Computed values

compound; space group; functional; minimum of the magnetic-ion character at the VBM and at the CBM (DMFT, 0 if gapless or if the gap is set by a wide band) [%]; average long-lived magnetic moment of the Co atoms from DMFT [Bohr magnetons]
Co4Ni8Zn3Ga; Pm-3m; PBEsol+DMFT at 600 K with a fixed double counting; 0.00; 1.70